Crystal	System	Method	Remark	Result
GaN (P63mc) with Se on 2.78% of the N sites (1.2×10²¹ cm⁻³)	periodic array of neutral dopants, at the undoped r2SCAN lattice, no spin-orbit coupling	LAK on r²SCAN geometries	not checked against measurements	free-electron-to-donor ratio n/N_D 1
4H-SiC (P63mc) with a substitutional P concentration of 1.0×10²¹/cm³ (2.08% of Si lattice sites)	neutral dopants periodically arranged on quasi-cubic sites (4 C neighbors, symmetry 3m), undoped lattice constants from r2SCAN, SOC omitted	HSE06 on r²SCAN geometries	not checked against measurements; another form is close in energy, and other methods may prefer it	free-electron-to-donor ratio n/N_D 1
GaAs (space group F-43m) doped with 6.9×10²⁰ cm⁻³ Ge occupying 3.12% of the Ga sublattice	non-SOC calculation, ordered array of neutral impurities, host at its undoped r2SCAN lattice constants	DFT-r2SCAN	not checked against measurements; one dopant per cell can't show mixed charge states	free-electron-to-donor ratio n/N_D 1
ZnO:Al (P63mc, [Al] = 1.2×10²¹ cm⁻³, 2.78% of Zn sites)	non-SOC calculation, ordered array of neutral impurities, host at its undoped r2SCAN lattice constants	DFT-r2SCAN	not checked against measurements	free-electron-to-donor ratio n/N_D 1
3C-SiC (space group F-43m) doped with 3.0×10²¹ cm⁻³ Bi occupying 6.25% of the Si sites	non-SOC calculation, ordered array of neutral impurities, host at its undoped r2SCAN lattice constants	LAK on r²SCAN geometries	not checked against measurements	free-electron-to-donor ratio n/N_D 1
F-doped In2O3 (Ia-3, 9.5×10²⁰ cm⁻³, 2.08% of O sites substituted)	non-SOC calculation, ordered array of neutral impurities, host at its undoped r2SCAN lattice constants	HSE06 on r²SCAN geometries	not checked against measurements	free-electron-to-donor ratio n/N_D 1; computed intrinsic band gap of the host material 2.587 eV
ZnO:Nb (P63mc, [Nb] = 1.2×10²¹ cm⁻³, 2.78% of Zn sites)	periodic array of neutral dopants, at the undoped r2SCAN lattice, site symmetry m, no spin-orbit coupling	DFT-r2SCAN	not checked against measurements; another form is close in energy, and other methods may prefer it; one dopant per cell can't show mixed charge states; dopant states pin the Fermi level, so the carrier count is an estimate	free-electron-to-donor ratio n/N_D 1.3
3C-SiC (space group F-43m) with 1.56% of the C atoms replaced by Sb (7.6×10²⁰ cm⁻³)	non-SOC calculation, ordered array of neutral impurities, host at its undoped r2SCAN lattice constants	HSE06 on r²SCAN geometries	not checked against measurements	free-electron-to-donor ratio n/N_D 1; computed intrinsic band gap of the host material 2.223 eV
P6₃mc phase of ZnO with 2.08% of its oxygen atoms replaced by fluorine (8.8×10²⁰ cm⁻³)	non-SOC calculation, ordered array of neutral impurities, host at its undoped r2SCAN lattice constants	HSE06 on r²SCAN geometries	not checked against measurements	free-electron-to-donor ratio n/N_D 1; computed intrinsic band gap of the host material 2.513 eV
heavily silicon-doped β-Ga2O3 (C2/m) with dopants occupying 8.33% of the gallium sites (3.2×10²¹ atoms/cm³)	neutral dopant in a periodic supercell, site coordinated by 4 O, undoped r2SCAN lattice parameters, without SOC	DFT-r2SCAN	not checked against measurements	free-electron-to-donor ratio n/N_D 1
R3m InGaZnO4 with 25% of the Zn atoms replaced by Ta (3.1×10²¹ cm⁻³)	crystalline, Ga and Zn in distinct layers, ordered neutral dopants, lattice constants fixed at pristine r2SCAN values, dopant site symmetry m, SOC neglected	DFT-r2SCAN	not checked against measurements; another form is close in energy, and other methods may prefer it; one dopant per cell can't show mixed charge states	free-electron-to-donor ratio n/N_D 2
GaAs (space group F-43m) doped with 3.4×10²⁰ cm⁻³ Sn occupying 1.56% of the Ga sublattice	non-SOC calculation, ordered array of neutral impurities, host at its undoped r2SCAN lattice constants	TASK on r²SCAN geometries	not checked against measurements	free-electron-to-donor ratio n/N_D 1